Calculated properties

We ran detailed balance with unit sticking on r2SCAN+rVV10//rev-vdW-DF2 on Al(N(CH3)2)2(CH3O) adsorbed on Al-terminated D023-ZrAl3(110) (remark: the same calculation in rev-vdW-DF2 missed its lab check on binding energies) and found that its log10 of the thermal desorption rate constant k_des in s⁻¹ at 200 °C is -16.7, its log10 of the thermal desorption rate constant k_des in s⁻¹ at 300 °C is -10.1 and its log10 of the thermal desorption rate constant k_des in s⁻¹ at 400 °C is -5.5.

We ran detailed balance with unit sticking on rev-vdW-DF2 on NH3 on the Al-terminated (10-11) surface of Ni2Al3 (remark: this method missed its lab check on binding energies) and found that its log10 of the thermal desorption rate constant k_des in s⁻¹ at 200 °C is 4.2, its log10 of the thermal desorption rate constant k_des in s⁻¹ at 300 °C is 6.1 and its log10 of the thermal desorption rate constant k_des in s⁻¹ at 400 °C is 7.4.

When Al(iPr-amd)(CH3)2 adsorbed on Al/Cu-terminated η2-CuAl(001) (axes b < c < a) (iPr-amd: N,N'-diisopropylacetamidinate) is calculated with detailed balance with unit sticking on optB88-vdW//rev-vdW-DF2 (remark: the same calculation in rev-vdW-DF2 missed its lab check on binding energies), the log10 of the thermal desorption rate constant k_des in s⁻¹ at 200 °C is 6.4, the log10 of the thermal desorption rate constant k_des in s⁻¹ at 300 °C is 9.1 and the log10 of the thermal desorption rate constant k_des in s⁻¹ at 400 °C is 11.0.

We ran detailed balance with unit sticking on optB88-vdW//rev-vdW-DF2 on CH3Cl on Al/Cu-terminated θ-CuAl2(101) (remark: the same calculation in rev-vdW-DF2 missed its lab check on binding energies) and found that its log10 of the thermal desorption rate constant k_des in s⁻¹ at 200 °C is 11.3, its log10 of the thermal desorption rate constant k_des in s⁻¹ at 300 °C is 11.8 and its log10 of the thermal desorption rate constant k_des in s⁻¹ at 400 °C is 12.0.

When AlH2(Me-amd) adsorbed on Al-terminated NiAl(100) (Me-amd: N,N'-dimethylacetamidinate) is calculated with detailed balance with unit sticking on rev-vdW-DF2 (remark: this method missed its lab check on binding energies), the log10 of the thermal desorption rate constant k_des in s⁻¹ at 200 °C is -17.6, the log10 of the thermal desorption rate constant k_des in s⁻¹ at 300 °C is -10.8 and the log10 of the thermal desorption rate constant k_des in s⁻¹ at 400 °C is -6.1.